crystal, symmetry, system, functional, remark, result
titanium disilicide, "Fddd, #70", "random substitution of titanium by silicon, 2.9 per 100 lattice sites, or 9% of the Ti sites", DFT (PBEsol), -, typical Ti–Ti nearest-neighbor distance 3.16 Å; typical nearest-neighbor distance from Ti to Si 2.53 Å; typical Si–Si nearest-neighbor distance 2.50 Å
nickel germanide, "Pnma, #62", "[001](010) slip, between atomic planes 1.72 Å apart, axes b < a < c", RPBE on r2SCAN geometries, not checked against measurements, unstable stacking fault energy γ_usf with relaxation only normal to the slip plane 1394 mJ/m²
diamond-cubic germanium, -, "C at a substitutional site neighboring an interstitial H atom (C(Ge)–H(i)), net spin 1 μB at charge 0 and 0 μB at charge -1, in a metastable form at charge -1", DD-r2SCAN + one-dimensional multiphonon theory with HSE06 coupling, "from an extrapolated curve; other routes probably dominate; such values missed their lab check badly, and real capture can be far faster", "hole capture cross-section σp at room temperature via direct multiphonon emission, defect charge q = -1 before capture 1.8e-15 cm²"
gas-phase dissociation InMe(OAc) → InMe + OAc, -, -, ωB97M-V//ωB97X-D3(BJ), not checked against measurements, "bond strength (BDE, 0 K) 2.96 eV"
hydroxylated α-quartz SiO2(0001) (9.7 geminal silanols/nm²), -, "etch step (*O)SiF3 + H2S(g) → *OH + SiF3(SH)(g) (H2S breaking the last Si-O back bond; once the site has reacted with 1 HF), 1.44 nm² cell", r2SCAN+rVV10, -, zero-point energy correction to the barrier relative to the adsorbed reactant -0.06 eV; transition-state ZPVE relative to that of the separated reactants 0.01 eV; zero-point contribution to the adsorption energy of the reactant 0.06 eV; zero-point correction ΔE_ZPE to the energy of reaction from isolated reactants to isolated products 0.09 eV
bare Mo(110) surface, -, "surface Mo atom (bonded to 10 Mo, and to 2 Cl of the adsorbate; 0.1 Å above the adsorbate-free surface's top heavy atom) beside the adsorbed product of the step MoCl4* → MoCl3* + Cl* (earlier: MoCl5 dissociates at its bond to Cl), coverage 0.89 per nm²", r2SCAN+rVV10, the product may have lower forms, shortest Mo–Mo bond length 2.69 Å; longest Mo–Mo bond 3.19 Å; minimum Mo–Cl bond distance to the adsorbed species 2.63 Å; maximum bond length r_max(Mo–Cl_ads) 2.77 Å
m-phase Hf0.5Zr0.5O2 (P21/c) containing lutetium at 3.12% and tantalum at 3.12% of all cations, -, "stress-free, one quasi-random Hf15Zr15LuTaO64 cell", DFT (PBEsol), not checked against measurements, average high-frequency dielectric constant ε∞ 5.14
InGaZnO4, P2/m, "vacancy of Zn, Ga and Zn ordered in rows, charge -1, spin 1/2, about Cs symmetry, nucleus: Ga with 5 O at 1.85 to 2.18 Å, 4.46 Å from the atom with the most spin, mean of 2 alike", DD-PBE0 on HSE06 geometries, this charge is never the stable one, ⁶⁹Ga quadrupolar coupling constant CQ 15.2 MHz; Voronoi spin population of the atom 0.000 electrons
reaction Ti(N(CH3)2)Cp(NH)* → Ti(N(CH3)2)(Cp)* + NH* on N/Ti-terminated TiN(100), -, -, harmonic transition-state theory on r2SCAN+rVV10//rev-vdW-DF2, the same calculation in rev-vdW-DF2 missed its lab check on barriers, "base-10 logarithm of the forward reaction rate constant in s⁻¹ at 200 °C -11.5; base-10 logarithm of the forward reaction rate constant in s⁻¹ at 300 °C -7.1; base-10 logarithm of the forward reaction rate constant in s⁻¹ at 400 °C -4.0; log10 of the reverse rate constant in s⁻¹ at 300 °C, per site at unit coverages 8.7"
"HI adsorbed on hydroxylated anatase TiO2(001), with 4.7 terminal OH per nm²", -, "coverage 0.78 per nm², intact", HSE06-D3//r2SCAN+rVV10, "not checked against measurements; the real surface's reconstruction is left out; at best metastable, as a reacted form is lower in r2SCAN+rVV10", adsorption energy E_ads (negative = exothermic) -0.45 eV
the gas-phase dissociation Pt(CO)2(NCMe) → Pt(CO)(NCMe) + CO, -, NCMe: acetonitrile, r2SCAN-D4//ωB97X-D3(BJ), not checked against measurements, "bond strength (BDE, 0 K) 0.91 eV"
Cu on W's site in amorphous W36Si14N50, -, mean over sites, DFT (r2SCAN), not checked against measurements; a learned potential made the glass; the glass settled further at some sites; only 2 sites gave a value; sites were chosen for an easy hop of the host's atom, vacancy-mediated migration barrier into an adjacent W vacancy 0.34 eV
unimolecular gas-phase decomposition of CuF(OH) to CuF + OH, -, -, r2SCAN-D4//ωB97X-D3(BJ), not checked against measurements; the double hybrid and the other functionals disagree, "bond strength (BDE, 0 K) 3.32 eV"
amorphous Ga2O3, -, "Ga atom (neighbours O at 1.82, 1.88 and 1.88 Å; nearest metal Ga at 3.15 Å; 1.83 Å from the defect) with the most spin in its sphere at an O vacancy (charge +1; the missing O was bonded to 3 Ga; nearest metals Ga at 1.8 Å, Ga at 1.9 Å, Ga at 2.2 Å, Ga at 3.4 Å and Ga at 3.5 Å)", HSE06 on r2SCAN geometries, a learned potential made the glass; this form is never the stable one in HSE06, l = 0 component of the spin population in the atom's PAW augmentation sphere 0.131 electrons; p-orbital spin population in the atom's PAW sphere 0.121 electrons; nd↑ − nd↓ in the atom's PAW sphere 0.008 electrons
"amorphous mixed oxide of indium, gallium and zinc in the atomic proportions 1:3:6", -, "Zn atom (bonded to 4 O; 3.75 Å from the defect) at an O vacancy holding two H (charge +2; as one H on metal and a hydroxyl; the missing O was bonded to 1 Ga and 3 Zn; nearest metals Ga at 1.7 Å, Zn at 2.0 Å, Zn at 2.1 Å, Zn at 2.4 Å and Ga at 3.3 Å)", DFT (r2SCAN), "not checked against measurements; a learned potential made the glass; includes a lasting rearrangement of the glass; without the cell's charged background, about 0.2 eV higher per unit of positive charge; with the core hole its sign may differ", "Zn 1s binding energy shift in the initial-state approximation, relative to the Zn mean in the pristine film -0.07 eV; Zn 1s BE shift (initial state only, same atom, defective minus pristine) 0.47 eV"
gas-phase dissociative ionization e⁻ + ZnEt(nPr) → Zn(nPr) + C2H5⁺ + 2 e⁻, -, -, PBE0-D3(BJ)//ωB97X-D3(BJ), not checked against measurements, thermodynamic threshold energy at 0 K 10.83 eV
"gallium zinc oxide (amorphous, 1 Ga per 1 Zn)", -, "Ga atom (bonded to 4 O; 3.30 Å from the defect) (the higher in coupling of 2 such) at an O vacancy (charge 0; the missing O was bonded to 1 Ga and 3 Zn; nearest metals Zn at 1.5 Å, Ga at 1.7 Å, Zn at 1.8 Å, Zn at 2.5 Å and Ga at 3.3 Å)", DFT (r2SCAN), "such values missed their lab check; a learned potential made the glass; the sign means little, as η is near 1", ⁷¹Ga NMR quadrupolar coupling parameter C_Q -20.0 MHz; quadrupolar asymmetry parameter ηQ 0.97
ZB Al0.83Sc0.17N containing 4.17% indium (cation basis), -, "stress-free, one quasi-random Al38Sc8In2N48 cell", DFT (LDA), the same calculation in HSE06 missed its lab check, calculated band gap (counting any defect levels) 3.0 eV
the gas-phase dissociative ionization e⁻ + H2NCH2CH2NH2 → NH2CHCH2NH2 + H⁺ + 2 e⁻, -, parent molecule: ethylenediamine, r2SCAN-D4//ωB97X-D3(BJ), -, thermodynamic threshold energy at 0 K 17.20 eV
amorphous Al2O3 surface with OH at an areal density of 7.2 nm⁻², -, "surface Al atom (bonded to 5 O, and to N of the adsorbate; 1.9 Å below the adsorbate-free surface's top heavy atom) beside intact adsorbed tBuNH2, coverage 0.90 per nm²", r2SCAN on r2SCAN+rVV10 geometries, "one small patch, and a learned potential made the glass; the surface is metastable, as it has a lower form", "atoms-in-molecules (AIM) charge on Al in the ground state 2.51 e; Bader charge on core-ionised Al, counting the hole's positive charge 2.92 e"
third intermediate in the aqueous cleavage of the Si-O bond of Si(OH)F2-OSiH3 (a cluster model of SiO2) by NH3, -, "3 further explicit waters, etchant at 1 mol/L, associative path; at this point: adduct", ωB97M-V/SMD//B3LYP-D4, -, Si-O Wiberg bond order (bond to the leaving group) 0.33; net atomic charge of the silicon centre from intrinsic atomic orbitals 1.90 e; IAO charge on the leaving O -0.85 e; Wiberg bond index (WBI) for the new Si-N bond 0.45
an isolated pair of neutral Mo and Xe atoms, -, "lowest electronic state found, relative to the separate atoms", scalar-relativistic MP2, not checked against measurements, energy relative to the separated atoms at R = 1.4 Å 59.23 eV; energy relative to the separated atoms at R = 1.5 Å 40.35 eV; energy relative to the separated atoms at R = 1.6 Å 27.39 eV; energy relative to the separated atoms at R = 1.8 Å 12.68 eV; energy relative to the separated atoms at R = 2 Å 6.222 eV; energy relative to the separated atoms at R = 2.4 Å 1.498 eV
Ta, Im-3m, Fe on Ta's site, DFT (r2SCAN), the same calculation in PBEsol missed its lab check, "one third of the trace of the isotropic elastic dipole tensor, Tr(P)/3 (positive if the defect expands the lattice) -8.9 eV"
ruthenium aluminide, "Pm-3m, #221", Li substituting for Al (Li(Al)), optB86b-vdW on r2SCAN geometries, not checked against measurements, solution energy of Li relative to bulk Li and bulk Al 2.45 eV